DFT results

| Formula | Case | Method | Remark | Result |
|---|---|---|---|---|
| surface-fluorinated α-Al2O3(0001), 15.3 F nm⁻² | ligand transfer F* + BCl3 → Cl* + BFCl2, which hands Cl to a top Al atom (originally bonded to 3 O and 3 F), 1.37 nm² cell | r2SCAN+rVV10 | this method missed its lab check on barriers; a surface atom is also pulled from its site | activation barrier (from the adsorbed state) 2.72 eV; transition-state energy (relative to the separated reactants) 2.42 eV; reverse barrier (from the adsorbed products) 0.63 eV; overall barrier (largest rise from any state to a later one, desorption included) 2.72 eV |
| hydroxylated (101) face of α-cristobalite (SiO2) bearing 4.9 Q³ silanols per nm² | etch step (*O)Si(CH3)3 + HF(g) → *OH + SiF(CH3)3(g) (HF breaking the last Si-O back bond), 1.63 nm² cell | RPBE//r2SCAN+rVV10 | r2SCAN+rVV10 missed its lab check on barriers; a lower path may exist | activation barrier (from the adsorbed state) 1.42 eV; transition-state energy (relative to the separated reactants) 1.14 eV; reverse barrier (from the adsorbed products) 1.60 eV |
| a-MoO3 surface (4.1 OH nm⁻²) representing the native oxide of molybdenum | reaction Mo(NMe2)4 → Mo(NMe2)3* + NMe2* (with one of the surface's O pulled off it and onto the Mo; Mo(NMe2)4 = tetrakis(dimethylamido)molybdenum), 1.46 nm² cell | HSE06-D3(BJ)//r2SCAN+rVV10 | r2SCAN+rVV10 missed its lab check on barriers; from a constrained structure, not a true saddle; its electronic state is in doubt; one patch of a glass that a learned potential made | activation barrier (from the adsorbed state) 2.14 eV; transition-state energy (relative to the separated reactants) -0.91 eV |
| Cu(100) with 1.0 F/nm² on the terrace | etch step *CuF + *F → CuF2(g) (the Cu is an adatom, and takes F from the terrace), 1.01 nm² cell | RPBE//r2SCAN+rVV10 | not checked against measurements; a higher saddle may lie on the way | activation barrier 0.19 eV; reverse barrier (from the adsorbed products) 0.45 eV |